Computed values

transition-state theory on r2SCAN+rVV10 gives the etch step (*Ge)(*Si)SiCl2 + Cl2(g) → (*Si)SiCl3 + *GeCl (Cl2 breaking the Si-Ge back bond; once the site has reacted with 1 Cl2; Ge in place of one of the site's Si neighbours) on Si(100)-(2×1), with one Cl on each dimer atom (1.18 nm² cell) (remark: this method missed its lab check on barriers; a lower path may exist; includes the strain of a crowded layer) a log10 r (r in s⁻¹ per free site) from the gas phase at 1 Torr, 25 °C of -4.3, a log10 r (r in s⁻¹ per free site) from the gas phase at 1 Torr, 250 °C of -1.4, a log10 r (r in s⁻¹ per free site) from the gas phase at 1 Torr, 600 °C of 0.3, a log10 of the rate coefficient in s⁻¹ for crossing the activation barrier from the adsorbed state, 25 °C of 3.1 and a log10 of the rate coefficient in s⁻¹ for crossing the activation barrier from the adsorbed state, 250 °C of 6.7.
r2SCAN-D4/SMD//B3LYP-D4 gives the aqueous cleavage of the B-O bond of [B(OH)F2-OSiH3]⁻ (a cluster model of borosilicate glass) by HF (3 further explicit waters, etchant at 1 mol/L, dissociative path) (remark: this method missed its lab check; no saddle was found, so a constrained structure stands in for it) a Gibbs free energy change ΔG on going from the separated reactants to the second TS (B–F bond formation) at 25 °C of 65.1 kJ/mol.
PBEsol (partly with r2SCAN force constants) + T-matrix and Boltzmann transport gives Li on C's site in 3C-SiC [F-43m] (charge +3, Li relaxed off the site, like an interstitial beside a vacancy, no free-carrier scattering) (remark: the same calculation in r2SCAN missed its lab check on dopants that give free carriers; the defect's scattering is probably a little low; may not be converged in the phonon mesh; from a small supercell, whose images affect the defect strongly) a κph (T = 300 K, n_def = 1 × 10¹⁷ cm⁻³) of 480 W/m·K, a lattice thermal conductivity κL (300 K, 1e18 defects/cm³) of 460 W/m·K, a lattice thermal conductivity (LTC) with 1 × 10^19 defects/cm^3 at T = 300 K of 361 W/m·K and a lattice contribution to the thermal conductivity at 300 K with 1 × 10²⁰ defects per cm³ of 192 W/m·K.
HSE06 ΔSCF on r2SCAN geometries predicts that a Zn atom (neighbours O at 1.90, 2.01, 2.02 and 2.11 Å; nearest metal Zn at 2.79 Å) in amorphous InZnO_x (In/Zn = 1/5) (defect-free, quenched sample 1) (remark: not checked against measurements; a learned potential made the glass) has a core-electron binding energy shift ΔCEBE of Zn 2p from the Zn mean in the defect-free film of 0.27 eV.
DD-PBE0 gives one added water molecule (whole or as two hydroxyls) in amorphous Ga-Zn oxide (Ga:Zn = 1:2) (at a site beside a void where it rests at charge 0 as two hydroxyls, with O bonded to Ga at 1.87 Å, Zn at 1.98 Å, and O bonded to Zn at 1.95 Å, Zn at 2.03 Å, Zn at 2.05 Å, Fermi level at the conduction band minimum, against water vapour) (remark: a learned potential made the glass; not checked against measurements, and a related check on crystals missed; without dispersion; one site in one model; includes a lasting rearrangement of the glass) a charged-state formation energy (q = 0) of -1.81 eV.
one-shot HSE06 on r2SCAN+rVV10 orbitals and geometries predicts that an unsupported (100) nanosheet comprising 6 cationic layers of m-Hf0.5Zr0.5O2 (P21/c) (Hf and Zr in alternate planes, with 2 NH3 taken up on each face per 27 Å² cell) (remark: not checked against measurements; sensitive to the arrangement of H; the k-mesh can miss a band edge) has an EA (bulk band edge, mean of both faces) of -0.26 eV.
r2SCAN ΔSCF on r2SCAN+rVV10 geometries gives a C atom (bonded to 2 H, C and Al; C-C 1.53 Å, C-Al 1.97 Å) of intact adsorbed AlEt3 on Mo(110), with half a layer of O in threefold hollows (2×1) (coverage 0.89 per nm²) (remark: not checked against measurements; at best metastable, as a reacted form is lower) a core-level C 1s binding-energy shift (relative to C bonded to 2 H, C and Al in gaseous AlEt3, after adding the adsorbate-free surface's work function) of -1.10 eV, an initial-state part of the C 1s shift (relative to C bonded to 2 H, C and Al in gaseous AlEt3, after adding the adsorbate-free surface's work function) of 0.50 eV and a final-state (screening) part of the C 1s shift (relative to C bonded to 2 H, C and Al in gaseous AlEt3, after adding the adsorbate-free surface's work function) of -1.60 eV.
r2SCAN+rVV10 gives the reaction O-H* + SiMe(OMe)3 → O-SiMe(OMe)2* + MeOH (first ligand exchange) on a-SiO2 slab with a surface OH concentration of 4.1 per nm² (1.45 nm² cell) (remark: one patch of a glass that a learned potential made) a highest occupied level of the slab relative to the vacuum level after the reaction and removal of any gaseous product of -7.37 eV, a vacuum-referenced LUMO level of the slab after the step and desorption of any gaseous product of -1.63 eV and a μ_after − μ_before for the surface in this step (per cell, outward component, without any gaseous product) of 0.22 e Å.
B2GP-PLYP-D3(BJ)//ωB97X-D3(BJ) gives the gas-phase dissociation TiCl3(OSiMe3) → TiCl3 + OSiMe3 (remark: not checked against measurements) a BDE at 0 K of 5.12 eV.
r²SCAN predicts that an extra Fe atom in amorphous SiO2 (charge +1, mean over cells' lowest sites) (remark: a learned potential made the glass) has a net atomic charge of Fe from Bader analysis of 0.86 e and a spin moment of the whole cell (N↑ − N↓) of 3 Bohr magnetons.
r²SCAN predicts that ZrO2:Ca (Pca2₁, 3.12% cation-site substitution, 1.56% of O sites vacant for charge balance) ((001) film at -1% biaxial strain, one quasi-random Zr31CaO63 cell, uniform polarization reversal with oxygen crossing the cation planes, through Pbcm) (remark: not checked against measurements) has a polarization switching barrier of 141.5 meV per formula unit, a total energy change on polarization reversal with the dopant configuration frozen of -0.1 meV per formula unit and a ferroelectric polarization Ps along c, half of the total reversal 2P_s of 65.5 μC cm⁻².
LAK on r2SCAN geometries predicts that an O atom (bonded to 1 In and 2 Zn; 3.31 Å from the defect) at an O vacancy (charge +2; the missing O was bonded to 1 In and 2 Zn; nearest metals In at 2.3 Å, Zn at 2.5 Å, Zn at 2.8 Å, Ga at 3.2 Å and Ga at 3.4 Å) in low-density a-InGaZnO4 model with ρ = 4.75 g·cm⁻³ (remark: such values missed their lab check; a learned potential made the glass) has an electric quadrupole coupling constant C_Q of the O-17 nucleus of 4.39 MHz.
HSE06-D3(BJ)//r2SCAN+rVV10 predicts that the reaction N-[C4H8O]* + Hf(NEtMe)4 → N-Hf(NEtMe)3* + [C4H8O]NEtMe* (Hf(NEtMe)4 = tetrakis(ethylmethylamido)hafnium) at a full inhibitor layer of butanal (bound by butanal → C4H8O*; 0.9 per nm²) on a-Si3N4 surface bearing 4.3 NH2 groups and 4.3 NH groups per nm² (1.16 nm² cell) (remark: not checked against measurements; an unconfirmed saddle; crowded by its periodic images; its edge-sharing tetrahedra may be unusually reactive; one patch of a glass that a learned potential made; the slab has a lower form) has a barrier height measured from the adsorbed state of 2.93 eV.
ωB97M-V//ωB97X-D3(BJ) predicts that gaseous SiCl2(NMe2) (name: dichloro(dimethylamido)silicon) has a Si 3p weight in the hole orbital created by vertical ionization of 28 %, a Si 3s weight in the hole orbital created by vertical ionization of 23 %, a Cl 3p weight in the hole orbital created by vertical ionization of 20 %, a N 2p weight in the hole orbital created by vertical ionization of 19 %, a contribution from outside the free atoms' occupied shells to the orbital emptied by vertical ionisation of 5 % and a hole-orbital RMS radius (vertical ionisation) of 1.9 Å.
a collision-limit estimate on r2SCAN-D4//PBE0-D3(BJ) gives the gas-phase reaction Ag(EtCp) → Ag + EtCp (remark: not checked against measurements) a log10(k∞,max/s⁻¹) at 200 °C of 1.2, a log10(k∞,max/s⁻¹) at 300 °C of 3.9 and a log10(k∞,max/s⁻¹) at 400 °C of 5.7.
rev-vdW-DF2 gives the reaction Ni(EtCp)2(g) + 2 SiH4(g) → NiSi2(s) + 2 EtCpH(g) + 3 H2(g) (EtCpH: 1-ethylcyclopentadiene) (remark: this method missed its lab check, putting depositions too far uphill) a ΔEel for the reaction of -2.35 eV, a Gibbs free energy of reaction at 200 °C and 1 bar partial pressure of each gas of -3.37 eV, a Gibbs free energy of reaction at 300 °C and 1 bar partial pressure of each gas of -3.58 eV and a Gibbs free energy of reaction at 400 °C and 1 bar partial pressure of each gas of -3.81 eV.
ωB97M-V//ωB97X-D3(BJ) predicts that the vapor-phase oxidative addition (OA) step Pt(PF3)3 + Si2H6 → Pt(SiH3)2(PF3)3 (remark: this method missed its lab check on activation energies) has a singlet TS enthalpy relative to isolated reactants (T = 298 K) of 13.2 kJ/mol.
transition-state theory on r2SCAN+rVV10 predicts that tetrakis(ethylmethylamido)hafnium adsorbed on a full inhibitor layer of acetylacetone (enol) (bound by Hacac → C5H7O2* + ½ H2; 2.7 per nm²), less one molecule per cell, on clean W(110) surface (1.48 nm² cell) (remark: not checked against measurements; with estimated vibrations) has an Arrhenius activation energy of molecular desorption at 250 °C of 0.96 eV, a log10 of the attempt frequency for molecular desorption in s⁻¹ at 250 °C of 20.4, a common logarithm of k_des in s⁻¹ for the molecularly adsorbed species leaving intact at 150 °C of 9.0, a common logarithm of k_des in s⁻¹ for the molecularly adsorbed species leaving intact at 250 °C of 11.2 and a common logarithm of k_des in s⁻¹ for the molecularly adsorbed species leaving intact at 350 °C of 12.7.
r2SCAN+rVV10//rev-vdW-DF2 predicts that CCCC* on Co/Si-terminated CoSi(100) (remark: the same calculation in rev-vdW-DF2 missed its lab check; the slab's lower magnetic state isn't used) has a ΔE_form (ref. CH4(g) and H2(g)) of 8.80 eV.
LDA on r2SCAN+rVV10 geometries gives a slab model of the orthorhombic Pca21 ZrO2 (111) surface (free-standing, 5 cation layers) (polar axis c, with 1 NH3 taken up on each face per 46 Å² cell) (remark: not checked against measurements; sensitive to the arrangement of H) a vacuum level difference between the polar faces (positive minus negative) of -1.29 eV.
r2SCAN+rVV10 gives NO adsorbed on the clean α-Al2O3(0001) surface (coverage 0.73 per nm², intact) an energy cost of deforming the surface to its adsorbed geometry of 0.11 eV, an E_def(adsorbate) of 0.00 eV, an interaction energy of the strained adsorbate and surface in the distortion/interaction analysis of -0.77 eV, a nonlocal dispersion contribution to the adsorption energy of -0.11 eV, an adsorption-induced change in zero-point energy of 0.05 eV and a highest adsorbate harmonic frequency of 1928 1/cm.
PW6B95-D3(BJ)//ωB97X-D3(BJ) gives the insertion Ta(CH3)3Cl2(g) + SiH2(g) → Ta(SiH2Cl)(CH3)3Cl(g) (remark: the same calculation in ωB97M-V missed its lab check on transition metals' reaction enthalpies; the bond is only partly broken in the product) a molar reaction enthalpy ΔrH at T = 298 K of -160.1 kJ/mol.
harmonic transition-state theory on optB88-vdW//rev-vdW-DF2 gives the reaction CHC* → CH* + C* on Al-terminated Al3Ti(110) (remark: the same calculation in rev-vdW-DF2 missed its lab check on barriers; the saddle has no imaginary mode on a rigid slab) a log10 of the forward rate constant in s⁻¹ at 200 °C of 4.9, a log10 of the forward rate constant in s⁻¹ at 300 °C of 6.3, a log10 of the forward rate constant in s⁻¹ at 400 °C of 7.3 and a base-10 logarithm of the per-site reverse rate constant in s⁻¹ at 300 °C and unit coverages of 9.0.
r2SCAN ΔSCF on r2SCAN+rVV10 geometries gives a C atom (bonded to H and 2 O) of intact adsorbed HCOOH on hydroxylated (-111) face of monoclinic-phase HfO2 bearing 2.3 terminal and 2.3 bridging OH groups per square nanometer (coverage 0.76 per nm²) (remark: its lab check passed, but had no case like this; at best metastable, as a reacted form is lower; less sure, as electrons probably drifted into a level that the hole pulls down) a C 1s core-electron binding energy (CEBE) from the adsorbate-free substrate's vacuum level on a scale anchored to one measured line of 294.43 eV.